According to r2SCAN, interstitial N diffusion in hcp Ru (path: the lowest for long-range travel along one line) has a migration barrier of 0.99 eV.
According to PBEsol, the Ti adatom on the Al-terminated D0_22-Al$_{3}$Ti(110) surface (ideal cut, lowest-energy termination) (remark: the same calculation in r2SCAN missed its lab check on pure metals' adatoms; its lowest form is Ti on Al's site plus Al adatom; a lower path may exist; uses lower magnetic states in which it wasn't relaxed) has a migration barrier (across [-110]) of 1.30 eV, an activation energy of diffusion, formation plus migration (across [-110], stoichiometric crystal at 300 °C) of 2.75 eV and a migration barrier counted from the lowest metastable state on its path (across [-110]) of 0.76 eV.
According to r2SCAN, the molybdenum vacancy on the (110) face of body-centered cubic molybdenum (ideal cut) (remark: this method missed its lab check on pure metals' adatoms) has a migration barrier (along [001]) of 1.39 eV, an activation energy of diffusion, formation plus migration (along [001]) of 2.90 eV, a migration barrier (across [001]) of 1.39 eV and an activation energy of diffusion, formation plus migration (across [001]) of 2.90 eV.
At the HSE06 level, interstitial Be diffusion in CuAu-I ordered InGaAs$_{2}$ (P$\bar{4}$m2) (an ordered alloy, path: the lowest for long-range travel within one plane, charge +2) (remark: not checked against measurements) shows a migration barrier of 0.97 eV.
At the HSE06 level, interstitial P diffusion in rock-salt MgO (path: the lowest for long-range travel, charge -1) (remark: not checked against measurements) shows a migration barrier of 1.25 eV, a migration volume (positive if pressure raises the barrier) of 2.7 Å³, a slope of the migration barrier with tensile biaxial strain in the (001) plane (minimum over orientations) of -141 meV/%, a slope of the migration barrier with tensile biaxial strain in the (001) plane (maximum over orientations) of 13 meV/%, a slope of the migration barrier with tensile strain under uniaxial stress along [110] (minimum over orientations) of -166 meV/% and a slope of the migration barrier with tensile strain under uniaxial stress along [110] (maximum over orientations) of 31 meV/%.
According to r2SCAN, interstitial Hf diffusion in diamond cubic Si (Fd$\bar{3}$m) (path: the lowest for long-range travel, charge +1) (remark: a change of spin could lower the barrier) has a migration barrier of 2.47 eV.
According to PBEsol, the Ti vacancy on Al/Ti-terminated L10 TiAl(101) (ideal cut) (remark: the same calculation in r2SCAN missed its lab check on pure metals' adatoms; may include the magnetism of the slab's underside; uses lower magnetic states in which it wasn't relaxed) has a migration barrier (along [010]) of 0.95 eV and an activation energy of diffusion, formation plus migration (along [010], stoichiometric crystal at 300 °C) of 1.80 eV.
According to RPBE, an adsorbed scandium atom on the Al/Sc-terminated (211) facet of Al$_{3}$Sc in the cubic L1_2 phase (ideal cut, lowest-energy termination) (remark: the same calculation in r2SCAN missed its lab check on pure metals' adatoms; uses lower magnetic states in which it wasn't relaxed) has a migration barrier (along [01-1]) of 0.22 eV and an activation energy of diffusion, formation plus migration (along [01-1], stoichiometric crystal at 300 °C) of 1.51 eV.
At the optB86b-vdW on r2SCAN geometries level, vacancy-mediated Au diffusion in HfN (Fm$\bar{3}$m) (on N's site, paired with a vacancy of N) (remark: not checked against measurements; activation energies built on it missed their lab check) shows a migration barrier (in all three dimensions) of 3.43 eV and a top of the highest hop in which the guest moves (above the lowest guest-vacancy pair) of 3.41 eV.
According to PBEsol, diffusion of the O vacancy along the (01-12) twin boundary in corundum Al2O3 (charge +2) (remark: not checked against measurements; no finite-size charge correction) has a migration barrier (along [2-1-10]) of 1.15 eV, a migration barrier (along [01-1-1]) of 1.09 eV and a migration barrier in the easiest direction minus the bulk's of -0.76 eV.
At the r2SCAN level, Cu vacancy in Cu2Al3 (P-3m1) (remark: this method missed its lab check on diffusion in compounds; a lower path may exist) shows a migration barrier (in the basal plane) of 1.81 eV, an activation energy of diffusion, formation plus migration (in the basal plane, stoichiometric crystal at 300 °C) of 2.08 eV, a migration barrier (along c) of 2.08 eV and an activation energy of diffusion, formation plus migration (along c, stoichiometric crystal at 300 °C) of 2.36 eV.
According to PBEsol, the Al adatom on Al/Hf-terminated CrB-type HfAl(111) (ideal cut, lowest-energy termination) (remark: the same calculation in r2SCAN missed its lab check on pure metals' adatoms) has a migration barrier (along [10-1]) of 0.76 eV, an activation energy of diffusion, formation plus migration (along [10-1], stoichiometric crystal at 300 °C) of 1.30 eV, a migration barrier (across [10-1]) of 1.09 eV and an activation energy of diffusion, formation plus migration (across [10-1], stoichiometric crystal at 300 °C) of 1.64 eV.
At the r2SCAN level, the W adatom on bcc W(111) (in a larger cell of 135 sites, ideal cut) (remark: this method missed its lab check; this ideal face wouldn't be stable in equilibrium) shows a migration barrier of 2.58 eV.
At the r2SCAN level, interstitial Fe diffusion in ferroelectric orthorhombic HfO$_{2}$ (path: the lowest for long-range travel along one line, charge 0) (remark: not checked against measurements) shows a migration barrier of 1.60 eV and a migration volume (positive if pressure raises the barrier) of 1.9 Å³.
According to PBEsol, the point defect $\mathrm{V_{Si}}$ in Mo$_{5}$Si$_{3}$ (I4/mcm) (remark: the same calculation in r2SCAN missed its lab check on diffusion in compounds) has a migration barrier (along c) of 0.92 eV and an activation energy of diffusion, formation plus migration (along c, stoichiometric crystal at 300 °C) of 2.60 eV.
At the PBEsol level, diffusion of the Al vacancy along the coincidence interface of RuAl(110) with Ta-terminated WC-type TaN(0001) (matched at 6:10 surface cells, rotated by 24.7°, TaN strained by 1.6% and -0.5%) (remark: the same calculation in r2SCAN missed its lab check; an idealized interface) shows a migration barrier (along [001]) of 2.85 eV and a migration barrier (along [1-10]) of 2.85 eV.